Computed values

the study of a defect in HSE06 (with r2SCAN+rVV10's lattice and size correction) run on Bi3SbTe6 [P21/m], Na on Sb's site finished: defect acceptor ionization energy EA − EV calculated with HSE06 = 0.36 eV, deepest defect level from the nearest band edge (HSE06) = 0.36 eV